Simulation summary

## HfFe2Ge [Fm-3m, #225]
PBEsol results
B0: 217 GPa